Formula	Space group	Method	Formation energy per atom [eV per atom]
orthorhombic mercurous oxide	C222_1, No. 20	r2SCAN+rVV10	-0.26
trigonal C1 Hf2 S2	P-3m1, No. 164	r²SCAN	-1.41
cubic B1 Rh3 Sr1	Pm-3m, No. 221	PBE	-0.29
cubic As1 Mg1 Rb1	P2_13, No. 198	r²SCAN	-0.66
tetragonal silver cadmium iodide	I-4, No. 82	PBE	-0.42
KCuZrTe3	Cmcm	r2SCAN+rVV10	-0.95
trigonal Mg1 O6 Sn1 Ti2	P-3, No. 147	r2SCAN+rVV10	-2.93
LuCdF5	P63/mmc	PBE	-3.13
rhombohedral Ag3 Al14 Ca2	R-3m, No. 166	r²SCAN	-0.08
tetragonal Co2 Pt1 Rh1	P4/mmm, No. 123	r²SCAN	-0.07
cubic Ge1 Ti3	Pm-3n, No. 223	PBE	-0.41
hexagonal Fe8 Ta4 Y1	P6/mmm, No. 191	r²SCAN	-0.05